* O16Sn7Ti (space group C2, monoclinic): GW (G0W0@r2SCAN) theoretical bandgap 3.78 eV
* SrNiGe2 (space group Cmmm), (100) surface, 6.2 Å film: WC electronic density of states near the Fermi level (within about 0.2 eV) 0.574 states/eV per atom
* Pd (space group Fm-3m), (111) surface, 4.5 Å film: MACE-MPA-0 (machine-learned potential) specific surface energy 1.32 J m-2 [expt.: Pd (fcc, Fm-3m): mean surface energy 2.1 J/m²]
* MgGeAs2 (space group I-42d), Si substituting for Ge, 1 in 8: PBEsol theoretical largest E_g near the Fermi energy 0.760 eV, theoretical ε(lowest unoccupied) − ε(highest occupied) 0.760 eV
* AlTi2 (space group Pnma, orthorhombic), (010) facet, 9.0 Å thin film: LDA workfunction 4.10 eV
* Au3In2Pd4 (space group C2/m, monoclinic), neutral Pd monovacancy (next to 6 Au, 3 In and 3 Pd), cell size N_atoms = 36: r2SCAN mean outward NN displacement Δr around the defect -0.039 Å, greatest distance moved by any host atom 0.097 Å
* HfWO5 (space group P1): PET-OMat-S (machine-learned potential) (remark: doubtful) cell volume per atom 14.3 A^3/atom
* CuPd3Zn (space group Cmcm, orthorhombic), (001) facet, 8.1 Å thin film: PBEsol workfunction 5.00 eV
* As5Ga3In3P (space group Cm, monoclinic), Zn-for-Ga substitution (site 2 of 3), 1 of 9 replaced: HSE06 theoretical largest E_g near the Fermi energy 0.724 eV, theoretical ε(lowest unoccupied) − ε(highest occupied) 0.000 eV
* Ag2AuCa4 (space group R-3m, rhombohedral), Pt-for-Ag substitution, 1 of 8 replaced: PBEsol electronic density of states near the Fermi level (within about 0.4 eV) 0.662 states/eV per atom
* Hf2RhTi3 (space group R-3m, rhombohedral), Co-for-Rh substitution, 1 of 4 replaced: HSE06 substitutional energy 1.94 eV
* YPd2Ga, (100) film, about 7 Å thick, with Si for the outermost Ga: BEEF-vdW (remark: doubtful: the average over energy may be far from the value at the Fermi level itself, and can even change the other way) electronic density of states near the Fermi level (within about 0.2 eV) 0.714 states/eV per atom